Simulation summary

* dicobalt trioxide (Co2O3) (space group Pbcn): r²SCAN+U crystallographic density D_x 6.70 g/cm^3, decomposition energy (negative if stable) 93 meV/atom [experimental value: Co2O3 (phase not stated): density = 5.18 g/cm³ (given as specific gravity)]
* Ni12Pt12Si22BAs (space group P1), (001)-oriented surface, slab: large: r2SCAN DFT-r2SCAN H2O adsorption energy -0.64 eV, DFT-r2SCAN NH3 adsorption energy -1.24 eV, adsorption energy of H2O relative to that of NH3 at the r²SCAN level 0.59 eV
* CuBe2GaTe4 (space group Pmn21): HSE06 with spin-orbit coupling difference between the direct and fundamental band gaps (HSE06+SOC) 0.51 eV, spin–orbit lowering of the HSE06 gap E_g 0.24 eV
* TlBaBiTeO6 (space group P4/nmm): r2SCAN crystallographic density D_x 8.33 g/cm^3, cohesive energy 4.19 eV atom⁻¹
* Zr2SiAsSe2 (space group P21/m): r2SCAN ΔH_f -1.21 eV atom⁻¹
* Ca2Ag2InV3O12 (space group Cc), (100)-oriented surface: r2SCAN surface energy γ 0.66 J/m2
* BaGeC (space group R-3m), dilute O solute: r2SCAN solution energy of O on the C site -1.75 eV, ΔH_sol(O on C site) at saturation 2.83 eV, change in supercell volume on replacing one carbon atom with oxygen -10.4 Å3
* Hf4Ta4Si9P3S4 (space group P4mm): r2SCAN incompressibility 152 GPa
* Zr2OsIrSb2 (space group P-4m2), (101)-oriented surface: r2SCAN surface energy γ 1.55 J/m2
* Mn8Ir9Au5Al4 (space group Amm2): r2SCAN ΔH_f -0.56 eV atom⁻¹
* Lu2Sc2O4(OH)2Se (space group R3m): vdW-DF-cx calculated band gap 1.39 eV
* PdSnTe (space group Pbca): r2SCAN modulus of elasticity in shear 37 GPa, elastic modulus 98 GPa